Calculated properties

1. Mo(110)-(2×1) with 0.5 ML of O in threefold hollow sites, surface Mo atom (bonded to 2 O and 10 Mo, and to O of the adsorbate; 1.1 Å below the adsorbate-free surface's top heavy atom) beside intact adsorbed CF3COOH, θ = 0.89 nm⁻²: PBEsol ΔSCF on r2SCAN+rVV10 geometries (remark: its lab check passed, but had no case like this; at best metastable, as a reacted form is lower) Mo 3d5/2 core-level binding energy relative to E_F (calibrated against one experimental peak) 228.35 eV, Mo 3d5/2 binding energy shift relative to the substrate peak 0.45 eV